According to PBEsol, C2Si3 (Imm2) has an average volume per atom of 11.8 Å3/atom.